DFT results

Ru-Co-Ni-Al compound RuCoNiAl₃ (P4mm), biaxially strained by +1% in the (001) plane by GGA-PBEsol → atomic volume 12.3 A^3/atom
YV2Ge2 (I4/mmm) by r²SCAN → atomic volume 17.3 A^3/atom